{"formula": "CuCoP2O7", "sg": "C2", "xc": "GGA-PBEsol", "calculated energy gap [eV]": 0.0}
{"formula": "C7H8N4S", "sg": "P21", "case": "(001) plane strained biaxially by -1%", "xc": "RS-DDH", "calculated energy gap [eV]": 4.9}
{"formula": "WCrO6", "sg": "P4/nmm", "case": "at 15 GPa", "xc": "revTPSS", "calculated energy gap [eV]": 0.0}
{"formula": "CaAl2Te4", "sg": "P-42m", "xc": "GGA-PBEsol", "calculated energy gap [eV]": 1.1}
{"formula": "LaAlC", "sg": "Cmcm", "xc": "HSE", "calculated energy gap [eV]": 0.0}
{"formula": "Sr8RuRhO12", "sg": "R-3", "xc": "HSE", "calculated energy gap [eV]": 1.7}
{"formula": "C10H10F6ClN2P", "sg": "C2/m", "xc": "HSE06+D3", "calculated energy gap [eV]": 5.5}
{"formula": "InGa6P7", "sg": "I-4m2", "xc": "LDA", "calculated energy gap [eV]": 1.4}
{"formula": "Sn5S2Se2Te", "sg": "R3m", "case": "(10-10) plane strained biaxially by +0.8%", "xc": "revTPSS", "calculated energy gap [eV]": 0.2}
{"formula": "SnPtSSe3", "sg": "Pm", "xc": "HSE06+D3", "calculated energy gap [eV]": 1.2}
{"formula": "Hf2Zr2S5Se3", "sg": "Pm", "case": "+3% shear strain between [100] and [010]", "xc": "HSE06+D3(BJ)", "calculated energy gap [eV]": 1.1}
{"formula": "L10 titanium aluminide", "case": "under uniaxial strain of +2.25% in the [110] direction", "xc": "r²SCAN", "calculated energy gap [eV]": 0.0, "experiment": "unstrained TiAl (phase not stated): band gap 0 eV (metallic, no gap)"}
{"formula": "BaCeFe2O6", "sg": "P4/mmm", "xc": "r²SCAN", "calculated energy gap [eV]": 0.0}
{"formula": "HfCrN", "sg": "P4/nmm", "case": "+2% uniaxial strain along [001], other dimensions held", "xc": "PBEsol+DMFT", "calculated energy gap [eV]": 0.0}
{"formula": "ZnRhH6", "sg": "R-3", "xc": "HSE", "calculated energy gap [eV]": 0.0}
{"formula": "4H-germanium", "sg": "P63/mmc", "case": "under uniaxial strain of +3% in the [0001] direction", "xc": "HSE", "calculated energy gap [eV]": 0.2}